{"compound": "VTe2", "system": "2D slab", "method": "DFT (LDA)", "total magnetic moment per atom [μB per atom]": 0.09}
{"compound": "ZrSeTe", "system": "2D slab", "method": "DFT-r2SCAN", "remark": "doubtful", "electron affinity [eV]": 5.19}
{"compound": "SrPtAs", "space_group": "P6_3/mmc", "method": "DFT-PBE", "remark": "doubtful: it includes the strain energy of another functional's geometry", "enthalpy of formation [eV/atom]": -0.94}
{"compound": "CsSnBrCl2", "space_group": "P4/mmm", "method": "DFT-PBE", "enthalpy of formation [eV/atom]": -1.44}
{"compound": "YScAl2N4", "space_group": "Cm", "method": "DFT-r2SCAN", "directionally averaged hole effective mass (harmonic mean) [mₑ]": 0.556}
{"compound": "HfScV2Al4Sb4", "space_group": "C222", "system": "2/2 SL", "method": "MACE-MPA-0 (machine-learned potential)", "enthalpy of formation [eV/atom]": -0.10}
{"compound": "BeSiCS", "system": "2D slab, two monolayers in the same orientation, sulfur above sulfur", "method": "PBEsol+D3(BJ)", "remark": "doubtful", "WF [eV]": 4.61}
{"compound": "ordered In0.5Ga0.5Te", "system": "2D slab", "method": "r2SCAN+D3(BJ)", "remark": "doubtful", "valence band maximum below the vacuum level [eV]": 5.51}
{"compound": "ZrWSn2Se4S4", "space_group": "C2/m", "system": "1/1 SL", "method": "DFT-r2SCAN", "ρ [g/cc]": 5.222, "average nearest-neighbor distance [Å]": 2.539, "a [Å]": 12.91, "unit-cell edge length b [Å]": 7.763, "c [Å]": 7.237, "cell angle beta (conventional cell) [°]": 123.0}
{"compound": "La2PbSn5", "space_group": "Pmmm", "method": "DFT-PBEsol", "ρ [g/cc]": 8.313, "average nearest-neighbor distance [Å]": 3.342, "a [Å]": 4.755, "unit-cell edge length b [Å]": 4.760, "c [Å]": 9.520, "average distance d_avg from La to the 12 nearest atoms [Å]": 3.365}
{"compound": "ordered In0.5Ga0.5S", "system": "2D slab, untwisted bilayer, S facing a hollow of the other layer", "method": "PBE+D3", "remark": "doubtful", "electron affinity [eV]": 4.33}
{"compound": "ordered CuAl0.5In0.5O2", "space_group": "P3m1", "system": "2/2 SL", "method": "MACE-MPA-0 (machine-learned potential)", "enthalpy of formation [eV/atom]": -1.38}
{"compound": "ordered Sn0.5Ge0.5", "space_group": "R-3m", "method": "GFN1-xTB (tight binding)", "average volume per atom [Å³/atom]": 28.6}
{"compound": "Mn3InC", "space_group": "Pm-3m", "method": "DFT-r2SCAN", "total magnetic moment per atom [μB per atom]": 1.68}
{"compound": "MnFeC2O6", "space_group": "R-3", "system": "1 + 1 superlattice", "method": "DFT-PBEsol", "remark": "not the ground state", "aggregate shear-wave velocity VS [km s⁻¹]": 2.673, "Debye temperature ΘD from the average sound velocity [K]": 420.9}
{"compound": "WSeS", "space_group": "P-3m1", "system": "2/2 SL", "method": "DFT-r2SCAN", "average electron effective mass [mₑ]": 0.49}
{"compound": "FePdPt2", "space_group": "P4/mmm", "method": "DFT-PBEsol", "ρ [g/cc]": 16.05, "average nearest-neighbor distance [Å]": 2.722, "a [Å]": 3.856, "c [Å]": 3.843, "average distance d_avg from Pt to the 12 nearest atoms [Å]": 2.724}
{"compound": "B2 KCl", "space_group": "Pm-3m", "method": "DFT-HSE06", "theoretical band gap Eg [eV]": 6.17, "expt.": "KCl (rock-salt, Fm-3m): band gap 8.5 eV (approximate)"}
{"compound": "MoSTe", "space_group": "R3m", "method": "PBE+D3(BJ)", "elastic constant C33 [GPa]": 68.31, "elastic constant C44 [GPa]": 24.06, "νH": 0.222}
{"compound": "ordered Ta0.25Nb0.75N", "space_group": "Pmm2", "method": "DFT-PBE", "average volume per atom [Å³/atom]": 10.7}
{"compound": "TaNb2C3", "space_group": "Cm", "method": "DFT-PBE", "average distance d_avg from C to the 6 nearest atoms [Å]": 2.276}
{"compound": "MnCoPdNi", "space_group": "Pmmm", "method": "DFT-PBE", "remark": "doubtful: it includes the strain energy of another functional's geometry", "enthalpy of formation [eV/atom]": 0.01}
{"compound": "NbWMo2C2Si2", "space_group": "P3m1", "system": "1/1 SL", "method": "r2SCAN+rVV10", "remark": "doubtful: it includes the strain energy of another functional's geometry", "enthalpy of formation [eV/atom]": -0.13}
{"compound": "Co6AgIr", "space_group": "P-3m1", "system": "2/2 SL", "method": "DFT-PBE", "theoretical band gap Eg [eV]": 0.00}
{"compound": "ordered Ga0.5Al0.5As0.5P0.5", "space_group": "R3m", "system": "4/4 SL", "method": "DFT-PBE", "average volume per atom [Å³/atom]": 22.2}
{"compound": "GaSe", "system": "2D slab, bilayer, 180° twist, Se above a hollow site", "method": "revPBE+D3(BJ)", "valence band maximum below the vacuum level [eV]": 5.37}
{"compound": "Ge2SnSiO8", "space_group": "P1", "system": "1 + 1 superlattice", "method": "DFT-PBEsol", "Hill-averaged shear modulus GH [GPa]": 19.41, "isotropic Young's modulus in the Voigt–Reuss–Hill (VRH) scheme [GPa]": 39.94, "ω_max(Γ) of the simulation cell [cm⁻¹]": 1023, "νH": 0.029, "longitudinal wave velocity of the polycrystalline aggregate [km s⁻¹]": 3.254, "aggregate shear-wave velocity VS [km s⁻¹]": 2.267}
{"compound": "CuInI4", "space_group": "P3m1", "method": "PBE+D3(BJ)", "ρ [g/cc]": 6.021, "average nearest-neighbor distance [Å]": 2.933, "a [Å]": 4.090, "c [Å]": 13.06, "average distance d_avg from Cu to the 6 nearest atoms [Å]": 2.807}
{"compound": "ordered Sc0.5Al0.5N", "space_group": "P4/mmm", "method": "mBJ", "theoretical band gap Eg [eV]": 1.70}
{"compound": "Zr2TaNbN4", "space_group": "P21/m", "system": "2 + 2 superlattice", "method": "DFT-PBEsol", "density of electronic states g(E) within roughly 0.4 eV on either side of the Fermi level [states/eV per atom]": 0.339}
{"compound": "ordered CsPbBr1.5Cl1.5", "space_group": "R-3m", "system": "2/2 SL", "method": "PBE+D3(BJ)", "remark": "doubtful: it includes the strain energy of another functional's geometry", "enthalpy of formation [eV/atom]": -1.57}
{"compound": "CoPt2Ni2", "space_group": "R3m", "method": "DFT-r2SCAN", "density of electronic states g(E) within roughly 0.4 eV on either side of the Fermi level [states/eV per atom]": 0.926, "near-EF spin polarization [%]": -65.27, "max. atomic spin moment ms [μ_B]": 1.989}